{"compound": "low-density a-InGaZnO4 (ρ = 4.75 g/cm³)", "system": "Ga atom (with a share of the trapped electrons; neighbours O at 1.83, 1.88 and 1.88 Å; nearest metal In at 2.74 Å; 6.31 Å from the defect) at interstitial H (charge -1; as a hydroxyl; nearest metals In at 2.7 Å, In at 2.8 Å, In at 2.8 Å, Ga at 2.8 Å and Ga at 2.9 Å)", "method": "r2SCAN ΔSCF", "remark": "not checked against measurements; a learned potential made the glass; it may ionize in a larger cell; metals trap two of the electrons, and in HSE06 such forms are almost never as stable as charge +1; includes a lasting rearrangement of the glass; without the cell's charged background, about 0.2 eV higher per unit of positive charge", "gallium 2p core-level binding energy minus its mean value in the film without defects [eV]": -0.62}
{"compound": "a-In–Ga–Zn–O with cation ratio In:Ga:Zn = 1:3:6", "system": "Ga atom (with a share of the trapped electrons; neighbours O at 1.89, 1.92 and 1.97 Å; nearest metal Ga at 2.41 Å; 1.69 Å from the defect) at an O vacancy holding one H (charge -1; as H on metal; the missing O was bonded to 1 In, 2 Ga and 1 Zn; nearest metals Ga at 1.7 Å, Ga at 1.7 Å, Zn at 1.9 Å, In at 2.6 Å and Ga at 3.2 Å)", "method": "HSE06 ΔSCF on r2SCAN geometries", "remark": "not checked against measurements; a learned potential made the glass; metals trap two of the electrons, and in HSE06 such forms are almost never as stable as charge +1; without the cell's charged background, about 0.2 eV higher per unit of positive charge", "gallium 2p core-level binding energy minus its mean value in the film without defects [eV]": -0.19}
{"compound": "am-Ga2O3", "system": "Ga atom (with a share of the trapped electrons; neighbours O at 1.85, 1.92 and 1.97 Å; nearest metal Ga at 2.41 Å; 2.47 Å from the defect) at interstitial H (charge -1; as a hydroxyl; nearest metals Ga at 2.4 Å, Ga at 2.5 Å, Ga at 2.5 Å, Ga at 2.6 Å and Ga at 2.9 Å)", "method": "LAK ΔSCF on r2SCAN geometries", "remark": "not checked against measurements; a learned potential made the glass; metals trap two of the electrons, and in HSE06 such forms are almost never as stable as charge +1; without the cell's charged background, about 0.2 eV higher per unit of positive charge", "gallium 2p core-level binding energy minus its mean value in the film without defects [eV]": -0.28}
{"compound": "GaN", "system": "complex of Ga-site B and N-site P, charge 0, atom: Ga with 3 N at 1.93 to 1.94 Å and 1 P at 2.23 Å, 2.2 Å from the defect", "method": "r2SCAN ΔSCF", "remark": "such values missed their lab check, which had only other elements", "Ga 2p binding energy shift with respect to the pristine bulk [eV]": -0.18, "initial-state component of the gallium 2p XPS chemical shift, referenced to the defect-free host [eV]": 0.04, "ΔEB(Ga 2p) due to final-state effects (vs. the pristine host) [eV]": -0.22}
{"compound": "amorphous Ga-Zn oxide (Ga:Zn = 1:2)", "system": "Ga atom (neighbours O at 1.80, 1.85, 1.85 and 1.87 Å; nearest metal Ga at 2.93 Å; 3.14 Å from the defect) at interstitial H (charge +1; as a hydroxyl; nearest metals Zn at 2.3 Å, Ga at 2.4 Å, Ga at 2.8 Å, Zn at 3.0 Å and Zn at 3.1 Å)", "method": "LAK ΔSCF on r2SCAN geometries", "remark": "not checked against measurements; a learned potential made the glass; includes a lasting rearrangement of the glass; without the cell's charged background, about 0.2 eV higher per unit of positive charge", "gallium 2p core-level binding energy minus its mean value in the film without defects [eV]": -0.01}
{"compound": "amorphous HfO2 film on amorphous InGa3Zn2O8", "system": "Ga atom (bonded to 5 O at 1.82 to 2.03 Å; 4.1 Å from the defect's centre; 2.2 Å into the amorphous InGa3Zn2O8 from the interface) at C on O's site with added H (charge +4; spin moment 1 μB; 1.0 Å into the amorphous InGa3Zn2O8 from the interface) in a stack", "method": "r2SCAN ΔSCF on HSE06 geometries", "remark": "atoms' shifts narrowly missed their lab check; one small model of the interface; the mean of any spin-split line; includes a wider rearrangement of the stack; atoms move off their sites; a lower structure may be missing", "Ga 2p CLS vs. the same atom with the defect absent [eV]": 0.49}
{"compound": "In0.5Ga0.5P/GaAs(001) with the In0.5Ga0.5P coherently strained to the substrate", "system": "Ga atom (bonded to 4 P at 2.39 Å; 7.8 Å into the In0.5Ga0.5P from the interface) in a stack", "method": "HSE06 ΔSCF", "remark": "atoms' shifts narrowly missed their lab check; one small model of the interface; the alloy is an ordered stand-in; includes this model's interface dipole", "Ga 2p core-level shift with respect to the mean binding energy in the GaAs interior [eV]": 0.18}
{"compound": "amorphous oxide of Ga and Zn in the atomic ratio 5:1", "system": "metal with a share of the trapped electrons at an O vacancy holding one H (charge -1; with two electrons trapped on metals)", "method": "LAK ΔSCF on r2SCAN geometries", "remark": "not checked against measurements; a learned potential made the glass; without the cell's charged background, about 0.2 eV higher per unit of positive charge; most sites are probably less stable than at charge +1", "mean Ga 2p core-level binding-energy shift over 12 Ga sites (relative to the Ga mean in the defect-free film) [eV]": -0.65, "ΔEB(Ga 2p) relative to the Ga average in the defect-free film (minimum of 12 Ga sites) [eV]": -0.93, "highest Ga 2p core-level shift among 12 Ga sites, relative to the mean Ga 2p binding energy of the defect-free film [eV]": -0.34, "mean Ga 2p core-level binding-energy shift over the 6 sites bonded to 3 O (relative to the Ga mean in the defect-free film) [eV]": -0.67, "Ga 2p core-level binding energy shift relative to the Ga average in the defect-free film, averaged over the 4 sites bonded to 3 O and 1 H [eV]": -0.55}
{"compound": "a-In–Ga–Zn–O with cation ratio In:Ga:Zn = 2:1:1", "system": "Ga atom (neighbours O at 1.81, 1.82 and 1.91 Å; H at 1.57 Å; nearest metal Ga at 2.85 Å; 1.57 Å from the defect) at an O vacancy holding two H (charge 0; as two H on metals; the missing O was bonded to 1 In, 1 Ga and 2 Zn; nearest metals In at 1.9 Å, Ga at 2.0 Å, Zn at 2.1 Å, Zn at 2.2 Å and Zn at 3.6 Å)", "method": "HSE06 ΔSCF on r2SCAN geometries", "remark": "not checked against measurements; a learned potential made the glass", "gallium 2p core-level binding energy minus its mean value in the film without defects [eV]": -0.02}
{"compound": "CuAu-I ordered InGaAs2", "space_group": "P-4m2", "system": "vacancy of As next to interstitial H, In and Ga in alternate (001) planes (the real alloy is mostly random), charge +2, atom: Ga with 3 As at 2.40 to 2.41 Å, 3.1 Å from the defect", "method": "HSE06 ΔSCF on r2SCAN geometries", "remark": "such values missed their lab check, which had only other elements; one k-point can split like atoms by about 0.3 eV", "Ga 2p binding energy shift with respect to the pristine bulk [eV]": 0.95}
{"compound": "amorphous oxide of In and Ga in the atomic ratio 1:5", "system": "Ga atom (neighbours O at 1.86, 1.87 and 1.89 Å; H at 1.64 Å; nearest metal Ga at 3.22 Å; 1.64 Å from the defect) at an O vacancy holding two H (charge +2; as one H on metal and a hydroxyl; the missing O was bonded to 1 In and 3 Ga; nearest metals Ga at 1.9 Å, Ga at 2.2 Å, Ga at 2.3 Å, In at 2.5 Å and Ga at 3.6 Å)", "method": "LAK ΔSCF on r2SCAN geometries", "remark": "not checked against measurements; a learned potential made the glass; without the cell's charged background, about 0.2 eV higher per unit of positive charge", "gallium 2p core-level binding energy minus its mean value in the film without defects [eV]": 0.51}
{"compound": "amorphous oxide of Ga and Zn in the atomic ratio 1:5", "system": "Ga atom (neighbours O at 1.83, 1.84, 1.84 and 1.89 Å; nearest metal Zn at 2.96 Å), undefected host, quenched structure no. 2", "method": "r2SCAN ΔSCF", "remark": "not checked against measurements; a learned potential made the glass", "gallium 2p core-level binding energy minus its mean value in the film without defects [eV]": -0.19}